* Mo substituting for Co at the Σ5 (310)[001] symmetric tilt grain boundary in fluorite CoSi2, 1.12 solute atoms per nm²: r2SCAN meta-GGA (remark: not checked against measurements; a lower structure may exist; a lower, rearranged form isn't counted) segregation energy relative to the equivalent site in bulk CoSi2 (negative if bound), most stable site -2.14 eV